Computed values

compound; system; theory; remark; result
low-density a-InGaZnO₄ (ρ = 5.24 g/cm³); "O atom (bonded to 2 In and 1 Ga; 3.35 Å from the defect) at an O vacancy with one H 3.1 Å away (charge -1; as H on metal; the missing O was bonded to 1 In, 2 Ga and 1 Zn; the metals nearest to the vacant site are Zn at 1.6 Å, In at 2.0 Å, Ga at 2.3 Å, In at 3.2 Å and Ga at 3.4 Å)"; HSE06 on r2SCAN geometries; "such values missed their lab check; a learned potential made the glass; it may ionize in a larger cell; metals trap two of the electrons, and in HSE06 such forms are almost never as stable as charge +1"; ¹⁷O NMR quadrupolar coupling parameter C_Q 6.42 MHz
dimerized silicon (100)-(2×1) with one Si–H bond per dimer atom; reaction Si-H* + Si3H8 → Si-SiH2(SiH3)* + SiH4 (ligand exchange on a hydrogen-ended surface), slab area 1.18 nm² per cell; r2SCAN+rVV10; its k-points omit Γ, so the gap may be too wide; E_LUMO − E_vac of the slab after reaction, with any gaseous byproduct removed -3.55 eV